compound & space group & system & theory & calculated smallest direct gap [eV] \\
\hline
In$_{2}$AlN$_{3}$ & I$\bar{4}$m2 & -0.75% biaxial strain parallel to (001) & HSE06 & 1.551 \\
K$_{2}$CaZn$_{2}$Te$_{4}$ & C2/m & - & r²SCAN+SOC & 1.600 \\